Calculated properties

Formula & Symmetry & System & expt. & Functional & Remark & Surface formation energy [J/m^2] \\
\hline
Pt2Ga3 & P-3m1 & (0001) surface, 5.2 Å film & - & PBEsol & - & 1.15 \\
t-ZrO2 & - & (100) surface plane, 10.8 Å film & ZrO2 (tetragonal, P42/nmc): mean surface energy 0.9 J/m² (nanostructure, surface enthalpy, nanocrystalline samples, area from XRD crystallite size, oxide melt solution calorimetry) & PBEsol & - & 1.17 \\
delafossite PdCoO2 & R-3m & (11-20) surface, 5.6 Å film & - & PET-OMAD-S (machine-learned potential) & - & 1.70 \\
PdNi & R-3m & (11-20) surface plane, 4.0 Å film & - & PET-OMat-S (machine-learned potential) & - & 1.73 \\
In2Ga2AlAs5 & Cm & (010) surface plane, 6.1 Å film & - & LDA & - & 0.78 \\
fluorite SrF2 & - & (110) surface plane, 10.0 Å film & SrF2 (fluorite, Fm-3m): surface energy 0.356 J/m² (controlled cleavage) & PBE & - & 0.68 \\
fcc Cu & - & (111) surface plane, 10.3 Å film & Cu (Fm-3m): mean surface energy 1.725 J/m² (crystal-vapor) & BLYP & doubtful: it includes the strain energy of another functional's geometry & 0.71 \\
rutile RhO2 & - & (100) surface plane, 11.2 Å film & - & LDA & doubtful: it includes the strain energy of another functional's geometry & 2.10 \\
CsC8 & P6/mmm & (10-10) surface plane, 17.2 Å film & - & PW91 & doubtful: it includes the strain energy of another functional's geometry & 2.27 \\
PtNiGeSi & Pmn21 & (100) surface, 5.2 Å film & - & PET-OMat-S (machine-learned potential) & - & 1.24 \\
ZrS2 & P2_1/c & (001) surface plane, 12.4 Å film & - & PBE & doubtful: it includes the strain energy of another functional's geometry & 0.81 \\
W3Ge2Si4 & C2/m & (100) surface plane, 11.8 Å film & - & PBE & doubtful: it includes the strain energy of another functional's geometry & 2.24 \\
GaAlP2 & P3m1 & (11-20) surface, 11.7 Å film & - & r2SCAN+D4 & - & 1.01 \\
antifluorite Mg2Sn & Fm-3m & (111) surface plane, 11.8 Å film & - & revPBE & doubtful: it includes the strain energy of another functional's geometry & 0.43 \\
NaSi2 & P4_132 & (001) surface plane, 6.4 Å film & - & PET-OMat-S+D3(BJ) (machine-learned potential) & - & 0.71 \\
GaAlN2 & R3m & (11-20) surface plane, 6.3 Å film & - & PET-MAD-S 1.6 (machine-learned potential) & - & 2.22 \\